{"formula": "nickel metavanadate", "sg": "C2/m, monoclinic", "case": "gap: own, wavelength: 193, period: 100, width: 30, height: 150", "xc": "r2SCAN+U, with independent particles", "film's refractive index n at 193 nm": 2.24, "film's extinction coefficient k at 193 nm": 1.50}
{"formula": "Mg19Zn8N18", "sg": "I4/mmm", "case": "gap: own, wavelength: 193, period: 100, width: 30, height: 150", "xc": "r2SCAN, with independent particles", "film's refractive index n at 193 nm": 1.65, "film's extinction coefficient k at 193 nm": 1.30}
{"formula": "ordered In₀.₈Ga₀.₂N", "sg": "P2₁, monoclinic", "case": "gap: own, wavelength: 193, period: 100, width: 30, height: 150", "xc": "r2SCAN with the gap of VASP's r2SCAN+rVV10, with independent particles", "film's refractive index n at 193 nm": 2.08, "film's extinction coefficient k at 193 nm": 1.09}
{"formula": "SrBi₂O₄", "sg": "C2/m, monoclinic", "case": "gap: HSE06, wavelength: 193, period: 100, width: 30, height: 150", "xc": "r2SCAN with the gap of HSE06, with independent particles", "film's refractive index n at 193 nm": 2.13, "film's extinction coefficient k at 193 nm": 1.04}
{"formula": "Cu₃HfO₄", "sg": "C2/m, monoclinic", "case": "gap: HSE06, wavelength: 193, period: 100, width: 30, height: 150", "xc": "r2SCAN with the gap of HSE06, with independent particles", "film's refractive index n at 193 nm": 1.86, "film's extinction coefficient k at 193 nm": 1.21}
{"formula": "Mg₂Ni₄Cr₃Mo₃O₂₄", "sg": "Amm2, orthorhombic", "case": "gap: HSE06, wavelength: 193, period: 100, width: 30, height: 150", "xc": "r2SCAN with the gap of HSE06, with independent particles", "film's refractive index n at 193 nm": 2.24, "film's extinction coefficient k at 193 nm": 0.99}
{"formula": "lead hafnate", "sg": "R3̄, rhombohedral", "case": "gap: G0W0, wavelength: 193, period: 100, width: 30, height: 150", "xc": "r2SCAN with the gap of G₀W₀@r2SCAN, with independent particles", "film's refractive index n at 193 nm": 2.72, "film's extinction coefficient k at 193 nm": 1.01}
{"formula": "MgPdF6", "sg": "R-3", "case": "gap: G0W0, wavelength: 193, period: 100, width: 30, height: 150", "xc": "r2SCAN with the gap of G₀W₀@r2SCAN, with independent particles", "film's refractive index n at 193 nm": 1.80, "film's extinction coefficient k at 193 nm": 0.22}
{"formula": "ordered SiSe₁.₂S₀.₈", "sg": "I4̄, tetragonal", "case": "gap: HSE06, wavelength: 193, period: 100, width: 30, height: 150", "xc": "r2SCAN with the gap of HSE06, with independent particles", "film's refractive index n at 193 nm": 2.34, "film's extinction coefficient k at 193 nm": 1.28}
{"formula": "FeNi₂B₃", "sg": "Cmcm, orthorhombic", "case": "gap: HSE06, wavelength: 193, period: 100, width: 30, height: 150", "xc": "r2SCAN, with independent particles", "film's refractive index n at 193 nm": 2.19, "film's extinction coefficient k at 193 nm": 1.87}
{"formula": "Mg5ZrTa2N8", "sg": "P-1", "case": "gap: G0W0, wavelength: 193, period: 100, width: 30, height: 150", "xc": "r2SCAN with the gap of G₀W₀@r2SCAN, with independent particles", "film's refractive index n at 193 nm": 2.23, "film's extinction coefficient k at 193 nm": 1.27}